Calculated properties

Task: estimate the r2SCAN result for MgRhAu₂ (I4/mmm).
Answer: electric field gradient (EFG) Vzz at gold nuclei 2.01 ×10²¹ V/m², Au quadrupolar asymmetry parameter ηQ 0.00, magnitude of the Au quadrupole coupling constant 26.6 MHz and highest Au NQR frequency 13.3 MHz

Task: estimate the r2SCAN result for Sc₂Pt₂Sn (C2/c).
Answer: electric field gradient (EFG) Vzz at platinum nuclei 32.9 ×10²¹ V/m² and Pt quadrupolar asymmetry parameter ηQ 0.26

Q: What does r²SCAN+rVV10 give for La₈Ir₃PTe₄ (R3̄m)?
A: The electric field gradient (EFG) Vzz at iridium nuclei is -12.7 ×10²¹ V/m², the Ir quadrupolar asymmetry parameter ηQ is 0.09, the magnitude of the Ir quadrupole coupling constant is 251 MHz and the highest Ir NQR frequency is 126 MHz.

Q: What does r2SCAN give for Sr5Pt2Au (I4/mcm)?
A: The electric field gradient (EFG) Vzz at platinum nuclei is -18.2 ×10²¹ V/m², the Pt quadrupolar asymmetry parameter ηQ is 0.03, the electric field gradient (EFG) Vzz at gold nuclei is -14.1 ×10²¹ V/m², the Au quadrupolar asymmetry parameter ηQ is 0.00, the magnitude of the Au quadrupole coupling constant is 187 MHz and the highest Au NQR frequency is 93.4 MHz.

Task: estimate the r²SCAN+rVV10 result for AgHg₂O₂(NO₃) (Pnma).
Answer: electric field gradient (EFG) Vzz at nitrogen nuclei -0.74 ×10²¹ V/m², N quadrupolar asymmetry parameter ηQ 0.29, magnitude of the N quadrupole coupling constant 0.366 MHz and highest N NQR frequency 0.301 MHz

Task: estimate the r²SCAN+rVV10 result for AuSnTe (Pca2₁).
Answer: electric field gradient (EFG) Vzz at gold nuclei -3.46 ×10²¹ V/m², Au quadrupolar asymmetry parameter ηQ 0.46, magnitude of the Au quadrupole coupling constant 45.8 MHz and highest Au NQR frequency 23.7 MHz

Q: What does r2SCAN give for Sc₂AgAu₂ (P4/mbm)?
A: The electric field gradient (EFG) Vzz at gold nuclei is 20.5 ×10²¹ V/m², the Au quadrupolar asymmetry parameter ηQ is 0.49, the magnitude of the Au quadrupole coupling constant is 272 MHz and the highest Au NQR frequency is 141 MHz.

Task: estimate the r²SCAN+U result for HgCd₂PuO₆ (P1).
Answer: electric field gradient (EFG) Vzz at mercury nuclei -51.6 ×10²¹ V/m², Hg quadrupolar asymmetry parameter ηQ 0.13, magnitude of the Hg quadrupole coupling constant 483 MHz and highest Hg NQR frequency 242 MHz

Task: estimate the r2SCAN result for triple perovskite NaBa₃Os₂O₉.
Answer: electric field gradient (EFG) Vzz at osmium nuclei -5.38 ×10²¹ V/m² and Os quadrupolar asymmetry parameter ηQ 0.00

Q: What does r²SCAN+rVV10 give for La₄IrAsS₂ (P2/m)?
A: The electric field gradient (EFG) Vzz at iridium nuclei is 33.1 ×10²¹ V/m², the Ir quadrupolar asymmetry parameter ηQ is 0.24, the magnitude of the Ir quadrupole coupling constant is 653 MHz and the highest Ir NQR frequency is 330 MHz.

Q: What does r²SCAN+rVV10 give for Rb₅PdAuO₂ (P4/mmm)?
A: The electric field gradient (EFG) Vzz at gold nuclei is 0.18 ×10²¹ V/m², the Au quadrupolar asymmetry parameter ηQ is 0.00, the magnitude of the Au quadrupole coupling constant is 2.38 MHz and the highest Au NQR frequency is 1.19 MHz.

Task: estimate the r2SCAN result for V₃Ir₂Pt (Imma).
Answer: electric field gradient (EFG) Vzz at platinum nuclei 6.22 ×10²¹ V/m² and Pt quadrupolar asymmetry parameter ηQ 0.03

Task: estimate the r2SCAN result for LaIrCuGa₅ (Imm2).
Answer: electric field gradient (EFG) Vzz at iridium nuclei -3.93 ×10²¹ V/m² and Ir quadrupolar asymmetry parameter ηQ 0.05

Q: What does r2SCAN give for Y3PtGa3Sn2 (P-62m)?
A: The electric field gradient (EFG) Vzz at platinum nuclei is -3.56 ×10²¹ V/m² and the Pt quadrupolar asymmetry parameter ηQ is 0.00.